DFT results

Y3PdZn2 intermetallic in P4/mmm, tetragonal, -1.2% axial strain in the [001] direction by GGA-PBEsol → average DOS within approximately ±0.2 eV of the Fermi level 0.676 states/eV per atom, total energy per atom referenced to zero strain 0.832 meV atom⁻¹, stress along the uniaxial loading direction (positive for tension) -0.839 GPa
CuGa2PS2 in I-4m2 by SCAN (remark: doubtful: it includes the strain energy of another functional's geometry) → formation energy from the elements -0.6 eV atom⁻¹
Sr2OsRhO6 in R-3 by optB88-vdW → magnetic moment per atom 0.3 Bohr magnetons per atom
Pb4GeS2Se3 in R-3m by PET-OMat-S (machine-learned potential) → formation energy from the elements -0.5 eV atom⁻¹
Mo4Co2NiRu intermetallic in Pmm2, orthorhombic by GGA-PBEsol → lowest optical phonon frequency at Γ (imaginary shown as negative) 38.99 cm^-1
SnSSe in Pm, monoclinic by r2SCAN+D3(BJ) → hole conductivity effective mass (directional harmonic mean) 0.663 m₀
potassium nickel hydride K2NiH4 in I4/mmm, tetragonal by r²SCAN → computed minimum direct energy gap 1.728 eV
EuAu in Cmcm by r²SCAN → magnetic moment per atom 3.6 Bohr magnetons per atom
MgAl2GeO6 in R3, rhombohedral by rigid-ion Morse (force field) (remark: without LO-TO splitting) → maximum zone-center phonon frequency (no LO-TO splitting) 886 cm^-1
Cu3AsTe4 in Pmn2_1, orthorhombic, biaxial ε∥ = -1.5%, (001) plane by r²SCAN → average DOS within approximately ±0.4 eV of the Fermi level 0.392 states/eV per atom, total energy per atom referenced to zero strain 4.563 meV atom⁻¹, average in-plane normal stress (+ tensile, − compressive) -1.716 GPa
AlTaNb2W4 in C2/m by PET-OMat-S (machine-learned potential) (remark: without LO-TO splitting) → maximum zone-center phonon frequency (no LO-TO splitting) 348 cm^-1
CrFe5Al2 intermetallic in I4/mmm, tetragonal by MS1 (remark: doubtful: it includes the strain energy of another functional's geometry) → formation energy from the elements -0.1 eV atom⁻¹
barium titanium tin oxide Ba2TiSnO6 in P4/mmm, tetragonal, applied [001]–[110] shear of +3.6% by SevenNet-l3i5 (machine-learned potential) → total energy per atom referenced to zero strain 5.683 meV atom⁻¹, tangential stress 3.648 GPa
ordered In0.8Al0.1Ga0.1As in Cm, monoclinic, +2% axial strain along [010] at fixed cross-section by r²SCAN → computed minimum direct energy gap 0.146 eV
Zr2Co2Au in Immm by vdW-DF-cx → average DOS within approximately ±0.2 eV of the Fermi level 0.888 states/eV per atom, spin polarisation in the vicinity of the Fermi level -4.79 %, maximum spin magnetic moment on a single atom 0.272 Bohr magnetons
Cu3Ni3Cd2 intermetallic in Pmmm, orthorhombic by GGA-PBEsol → bulk modulus B 156 GPa
zirconium palladium silicide Zr2PdSi2 in P4/mbm, tetragonal by r²SCAN → mean atomic volume 17 Å³ per atom
CrPt2In intermetallic in P4/mmm, tetragonal, biaxial ε∥ = -2.4%, (001) plane by GGA-PBEsol → mean atomic volume 15 Å³ per atom
As8Te3 in R-3m by rev-vdW-DF2 → formation energy from the elements 0.0 eV atom⁻¹
cesium lanthanum ruthenium oxide Cs2LaRuO6 in Fm-3m, cubic by GGA-PBEsol (remark: without LO-TO splitting) → maximum zone-center phonon frequency (no LO-TO splitting) 744 cm^-1
gallium sulfide Ga3S4 in C2/m, monoclinic by GGA-PBEsol → mean atomic volume 18 Å³ per atom
Sc2MnCuSi4 in Amm2 by GGA-PBEsol → mean atomic volume 14 Å³ per atom
La4Ga3FeO12 in P-1 by GGA-PBEsol → mean atomic volume 12 Å³ per atom
C13H10N4O5 in C2 by HISS (remark: doubtful) → hole conductivity effective mass (directional harmonic mean) 3.408 m₀